Compound	Space group	System	Functional	VBM depth below vacuum [eV]	observed
In$_{4}$AlAs$_{5}$(11$\bar{2}$0) slab	R3m	-	r2SCAN+rVV10	5.21	-
Ca$_{2}$Sc$_{2}$O$_{5}$(0 0 1) slab	Pnma	-	r2SCAN+rVV10	5.49	-
BiAsS$_{4}$(0 0 1) slab	P2$_{1}$	-	r2SCAN+rVV10	6.69	-
K2Pt2V2OS7	Pmn21	(100) surface	r2SCAN+rVV10	4.74	-
BaCaMg4N4	P-3m1	(0001) surface	DFT (r2SCAN)	1.54	-
CsInS$_{2}$(0 0 1) slab	C2/c	-	DFT (r2SCAN)	5.38	-
alpha-LaS2	P21/c	(100) surface	r2SCAN+rVV10	5.67	-
AlCrO$_{3}$(0001) slab	P6$_{3}$/mmc	-	DFT (r2SCAN)	5.39	-
Cu$_{2}$S(0 2 1) slab	Cmcm	-	DFT (r2SCAN)	4.79	-
Co$_{4}$Sc$_{3}$Cr$_{2}$V$_{3}$O$_{16}$(0 0 1) slab	P2	-	DFT (r2SCAN)	3.96	-
anatase-type SnO2	I41/amd	(101) surface	DFT (r2SCAN)	7.77	SnO2 (P42/mnm): ionisation energy 7.9 eV (valence band maximum relative to vacuum)
CsTaP₂	C2/c	(010)-oriented surface	DFT (r2SCAN)	3.64	-
TiVO4(OH)	P21/c	(100) surface	r2SCAN+U	8.12	-
Ra(NO$_{3}$)$_{2}$(0001) slab	R$\bar{3}$m	-	r2SCAN+rVV10	7.15	-
Na$_{4}$Cu$_{6}$Cd$_{2}$As$_{4}$S$_{13}$(1 1 0) slab	I$\bar{4}$2m	-	DFT (r2SCAN)	4.41	-
CuAl$_{2}$O$_{4}$(1 1 0) slab	P4$_{1}$22	-	r2SCAN+U	6.11	-
PbCd$_{14}$Te$_{16}$(0 0 1) slab	P$\bar{4}$2m	-	r2SCAN+rVV10	4.89	-
SnClF$_{3}$(2 3 1) slab	I4$_{1}$/a	-	DFT (r2SCAN)	8.59	-
Rb$_{4}$SiO$_{4}$(1 1 0) slab	I$\bar{4}$	-	DFT (r2SCAN)	3.57	-
Ca$_{2}$PtO$_{4}$(2 0 1) slab	Pbam	-	DFT (r2SCAN)	3.47	-
CdIn2ZrS6	I41/amd	(001) surface	r2SCAN+rVV10	6.38	-
Na$_{2}$LiBa$_{4}$AgTe$_{4}$F$_{4}$(0 0 1) slab	P$\bar{4}$m2	-	r2SCAN+rVV10	3.78	-
Ta$_{2}$MoO$_{6}$(0001) slab	P$\bar{3}$1m	-	r2SCAN+U+rVV10	4.07	-
InPO$_{4}$(1 0 0) slab	I4$_{1}$/amd	-	DFT (r2SCAN)	8.08	-